Calculated properties

DFT (r2SCAN) predicts that Mn2CoSb (Imm2) has a maximum spin moment within an atomic sphere of 3.73 μB. DFT (r2SCAN) gives Ba4TiIrO8 (Cmmm) a mass per unit volume of 7.08 g/cm3. DFT (r2SCAN) predicts that Sc5Ni4Pt (P4/mmm) has a Bader volume averaged over Sc sites of 10.7 Å³, a Bader volume averaged over Ni sites of 20.5 Å³ and a Bader volume averaged over Pt sites of 24.8 Å³. DFT (r2SCAN) gives Sr₃C₃Te (P6̄m2, hexagonal) a C 2p electron count per atom (filled states) of 3.5, a barycentre of the filled part of the C 2p band referenced to the valence band edge Ev of -3.45 eV, a Te 5s electron count per atom (filled states) of 1.8, a barycentre of the filled part of the Te 5s band referenced to the valence band edge Ev of -10.23 eV, a Te 5p electron count per atom (filled states) of 5.4 and a barycentre of the filled part of the Te 5p band referenced to the valence band edge Ev of -1.80 eV. r²SCAN+rVV10 predicts that CaAt2 (P-3m1) has an effective mass of conduction electrons within the a–b plane of 0.51 m0 and an effective electron mass in the c direction of 2.9 m0. DFT (r2SCAN) gives ScNb₅C₆ (C2/m, monoclinic) a ⟨q_Bader⟩(Sc) of 1.71 e, a ⟨q_Bader⟩(Nb) of 1.87 e and a ⟨q_Bader⟩(C) of -1.84 e. DFT (r2SCAN) gives SrGaSn2 (C2/c) (remark: elastically unstable) a stiffness matrix element C44 of -9.0 GPa, a stiffness matrix element C55 of 11.7 GPa, a stiffness matrix element C66 of 17.0 GPa, a stiffness matrix element C15 of 1.6 GPa, a stiffness matrix element C25 of -0.1 GPa and a stiffness matrix element C35 of -0.3 GPa. DFT (r2SCAN) gives TaCoNi₄ (P6/mmm, hexagonal) a DOS at the Fermi level (SOC included) of 0.52 per eV per atom and a cohesive energy per atom with spin-orbit coupling (SOC) of 5.17 eV/atom. DFT (r2SCAN) predicts that KBi(NH3) (Cm) has a ΔEf of -0.38 eV/atom. DFT (r2SCAN) predicts that Mg₄Pd₅Sn (P4/mmm, tetragonal) has a Drude plasma energy ħΩ_p of 6.35 eV, a root-mean-square Fermi velocity of 8.38 ×10⁵ m/s, a product of resistivity and mean free path of 10.6 ×10⁻¹⁶ Ω m², a smallest principal plasma frequency of 5.87 eV, a largest principal plasma frequency of 6.58 eV and an electrical resistivity times electron mean free path (ρ·λ) for transport along the best axis of 9.62 ×10⁻¹⁶ Ω m². r²SCAN shifted to the HSE06 gap predicts that Cs₂NaAgF₆ (Fm3̄m, cubic) has a zero-frequency electronic refractive index of 1.67, a high-frequency dielectric constant of 2.78, an optical constant n at 589 nm of 1.72, an Abbe coefficient of 13, a direct absorption edge (α = 1 μm⁻¹) of 2.91 eV and a calculated absorption edge offset above Eg of 0.09 eV. DFT (r2SCAN) gives La₂MgRuO₆ (R3̄, rhombohedral) a first-neighbor distance r(Ru–O) of 1.99 Å, a first-neighbor distance r(Mg–O) of 2.04 Å and a first-neighbor distance r(La–O) of 2.41 Å. r²SCAN+rVV10 predicts that Ba3Te2Se (P-3m1) has an electron effective mass of 0.40 m0. DFT (r2SCAN) predicts that Y2Ga2Al (P4/mbm) has a stiffness matrix element C11 of 132 GPa, a stiffness matrix element C12 of 42.5 GPa, a stiffness matrix element C13 of 54.9 GPa, a stiffness matrix element C33 of 142 GPa, a stiffness matrix element C44 of 75.6 GPa and a stiffness matrix element C66 of 44.3 GPa. r²SCAN+U predicts that Rb₂TlUCl₈ (P2/m, monoclinic) has a volume magnetization μ0M of 0.025 T. r²SCAN+rVV10 gives Rb₂AgAsCl₆ (Fm3̄m, cubic) a distance to the convex hull of 8 meV atom⁻¹, an atomization energy per atom of 3.02 eV/atom and a mass per unit volume of 3.50 g/cm3. r²SCAN+U+rVV10 predicts that RbAgMn₂Br₆ (C2/c, monoclinic) has a principal EFG component Vzz at the Rb site of -2.77 ×10²¹ V/m², a η of the EFG at Rb of 0.21, an absolute value of the nuclear quadrupole coupling constant of rubidium of 8.95 MHz, a Rb NQR frequency ν_NQR (highest line) of 4.51 MHz, a principal EFG component Vzz at the Ag site of -5.51 ×10²¹ V/m² and a η of the EFG at Ag of 0.04. DFT (r2SCAN) predicts that CoPdAs6 (C2/m) has a ⟨q_Bader⟩(Co) of 0.17 e, a ⟨q_Bader⟩(Pd) of -0.13 e and a ⟨q_Bader⟩(As) of -0.01 e. DFT (r2SCAN) predicts that Rh₆CuZn₅ (Immm, orthorhombic) has an elastic shear modulus of 77.8 GPa, an E of 206 GPa, a negative ratio of transverse to axial strain of 0.33, a mass per unit volume of 10.6 g/cm3, a K of 198 GPa and an A^U of 1.2. DFT (r2SCAN) gives NiRhAuSn (F4̄3m, cubic) a spectral reflectance R(λ) at 450 nm of 46 %, a spectral reflectance R(λ) at 550 nm of 48 %, a spectral reflectance R(λ) at 633 nm of 48 % and a spectral reflectance R(λ) at 650 nm of 48 %. DFT (r2SCAN) gives Mg2NiRuGe2 (Ibam) a ΔEf of -0.36 eV/atom. DFT (r2SCAN) predicts that ZnRhF5 (C2/c) has a distance to the convex hull of 71 meV atom⁻¹, an atomization energy per atom of 3.69 eV/atom and a mass per unit volume of 4.97 g/cm3. DFT (r2SCAN) predicts that FeAsP (P2₁/c, monoclinic) has a principal EFG component Vzz at the P site of -8.24 ×10²¹ V/m² and a η of the EFG at P of 0.38. DFT (r2SCAN) gives LaPt₂In₇ (I4/mmm, tetragonal) a spectral reflectance R(λ) at 450 nm of 55 %, a spectral reflectance R(λ) at 550 nm of 59 %, a spectral reflectance R(λ) at 633 nm of 65 % and a spectral reflectance R(λ) at 650 nm of 66 %. DFT (r2SCAN) gives Sr₂Rh₃As₂ (C2/m, monoclinic) an absolute value of the nuclear quadrupole coupling constant of arsenic of 50.6 MHz and an As NQR frequency ν_NQR (highest line) of 26.4 MHz. r²SCAN+rVV10 gives NpBrClF (R3m, rhombohedral) an electron DOS effective mass of 24 m0, an effective density of states in the conduction band at 300 K of 2.9e+21 per cm³, a gap to the next-higher conduction band in the same spin channel of 0.00 eV, an exchange splitting between the conduction band minima of the two spin channels of 0.79 eV, an effective hole mass of 36 m0 and a valence-band density-of-states effective mass of 13 m0. DFT (r2SCAN) gives Ag2IrF6 (P42/mnm) a calculated direct band gap of 0.37 eV. DFT (r2SCAN) predicts that BaPd₂GeSb (P4/nmm, tetragonal) has a spectral reflectance R(λ) at 450 nm of 21 %, a spectral reflectance R(λ) at 550 nm of 59 %, a spectral reflectance R(λ) at 633 nm of 64 % and a spectral reflectance R(λ) at 650 nm of 63 %. DFT (r2SCAN) predicts that Ce₂Mn₃Cu₉P₇ (P6̄, hexagonal) has a ΔEf of -0.57 eV/atom. r²SCAN+rVV10 gives SiSb (C2/m, monoclinic) a ΔEf of 0.10 eV/atom. r²SCAN+rVV10 gives CCl4 (P21/c) an elastic shear modulus of 5.2 GPa, an E of 13.1 GPa, a negative ratio of transverse to axial strain of 0.25, a mass per unit volume of 2.13 g/cm3, a K of 8.5 GPa and an A^U of 0.80. DFT (r2SCAN) predicts that Pd8Ge2As (C2/m) has a first-neighbor distance r(Pd–Ge) of 2.40 Å and a first-neighbor distance r(Pd–As) of 2.52 Å.